Simulation summary

CrRh₅Pd₂ (space group I4/mmm) by DFT (r2SCAN) -> λ at the reflectance dip 470 nm, reflectance at the local minimum of the reflection spectrum 72 %
CaSc₂Rh₃ (space group P4/mmm) by DFT (r2SCAN) -> λ at the reflectance dip 420 nm, reflectance at the local minimum of the reflection spectrum 27 %
Li(O₂)₄ (space group R3̄m) by DFT (r2SCAN) -> λ at the reflectance dip 640 nm, reflectance at the local minimum of the reflection spectrum 3 %
Hf₄BTe₅ (space group C2/m) by r²SCAN+rVV10 -> λ at the reflectance dip 400 nm, reflectance at the local minimum of the reflection spectrum 31 %
Ba₂RhPtGa₆ (space group R3̄m) by DFT (r2SCAN) -> λ at the reflectance dip 630 nm, reflectance at the local minimum of the reflection spectrum 53 %
Pt₃Se₄ (space group Fd3̄m) by DFT (r2SCAN) -> λ at the reflectance dip 390 nm, reflectance at the local minimum of the reflection spectrum 33 %
La5InTe4 (space group I4/m) by r²SCAN+rVV10 -> λ at the reflectance dip 480 nm, reflectance at the local minimum of the reflection spectrum 20 %
ScRuGa (space group P6̄2m) by DFT (r2SCAN) -> λ at the reflectance dip 500 nm, reflectance at the local minimum of the reflection spectrum 47 %
Ta₄Rh₅In (space group P4/mmm) by DFT (r2SCAN) -> λ at the reflectance dip 720 nm, reflectance at the local minimum of the reflection spectrum 52 %
TaAgAl₂ (space group P4/mmm) by DFT (r2SCAN) -> λ at the reflectance dip 430 nm, reflectance at the local minimum of the reflection spectrum 49 %
CaPd2Sb (space group R-3m) by DFT (r2SCAN) -> λ at the reflectance dip 440 nm, reflectance at the local minimum of the reflection spectrum 26 %
V₃Ru₂Rh (space group P4/mmm) by DFT (r2SCAN) -> λ at the reflectance dip 500 nm, reflectance at the local minimum of the reflection spectrum 54 %
Sr₂LaMg₉ (space group R3̄m) by DFT (r2SCAN) -> λ at the reflectance dip 540 nm, reflectance at the local minimum of the reflection spectrum 57 %
NiCo8S8 (space group Fm-3m) by DFT (r2SCAN) -> λ at the reflectance dip 670 nm, reflectance at the local minimum of the reflection spectrum 55 %
TaRhIrCu (space group F4̄3m) by DFT (r2SCAN) -> λ at the reflectance dip 520 nm, reflectance at the local minimum of the reflection spectrum 47 %
L21 Ni₂ZnGe by DFT (r2SCAN) -> λ at the reflectance dip 630 nm, reflectance at the local minimum of the reflection spectrum 36 %
Sc₃Pd₂CuIn₃ (space group P6̄2m) by DFT (r2SCAN) -> λ at the reflectance dip 440 nm, reflectance at the local minimum of the reflection spectrum 44 %
Zr₃CN₂ (space group Immm) by DFT (r2SCAN) -> λ at the reflectance dip 460 nm, reflectance at the local minimum of the reflection spectrum 13 %
LaCuGe (space group P6₃/mmc) by DFT (r2SCAN) -> λ at the reflectance dip 520 nm, reflectance at the local minimum of the reflection spectrum 39 %
MnFeRhSi (space group F4̄3m) by DFT (r2SCAN) -> λ at the reflectance dip 630 nm, reflectance at the local minimum of the reflection spectrum 48 %
MgNiAs (space group P4/nmm) by DFT (r2SCAN) -> λ at the reflectance dip 710 nm, reflectance at the local minimum of the reflection spectrum 24 %
Sc2CH2 (space group P-3m1) by DFT (r2SCAN) -> λ at the reflectance dip 400 nm, reflectance at the local minimum of the reflection spectrum 24 %
BaSnSb (space group P6̄m2) by r²SCAN+rVV10 -> λ at the reflectance dip 700 nm, reflectance at the local minimum of the reflection spectrum 40 %
CaNiAl (space group Pnma) by DFT (r2SCAN) -> λ at the reflectance dip 620 nm, reflectance at the local minimum of the reflection spectrum 58 %
BaPdPtAl (space group R3m) by DFT (r2SCAN) -> λ at the reflectance dip 470 nm, reflectance at the local minimum of the reflection spectrum 42 %
Ti₂Nb₃Sn₂ (space group C2/m) by DFT (r2SCAN) -> λ at the reflectance dip 410 nm, reflectance at the local minimum of the reflection spectrum 48 %
CaCo₂N₂ (space group I4/mcm) by DFT (r2SCAN) -> λ at the reflectance dip 650 nm, reflectance at the local minimum of the reflection spectrum 42 %
La₂ZnGa (space group P4/mmm) by DFT (r2SCAN) -> λ at the reflectance dip 620 nm, reflectance at the local minimum of the reflection spectrum 58 %
YbVO3 (space group P-1) by r²SCAN+U -> λ at the reflectance dip 620 nm, reflectance at the local minimum of the reflection spectrum 10 %
LaPd₅Sn (space group P4/mmm) by DFT (r2SCAN) -> λ at the reflectance dip 400 nm, reflectance at the local minimum of the reflection spectrum 40 %
MoCrGaC (space group P6̄m2) by DFT (r2SCAN) -> λ at the reflectance dip 520 nm, reflectance at the local minimum of the reflection spectrum 45 %
LaNiPdSi₂ (space group I4̄m2) by DFT (r2SCAN) -> λ at the reflectance dip 590 nm, reflectance at the local minimum of the reflection spectrum 38 %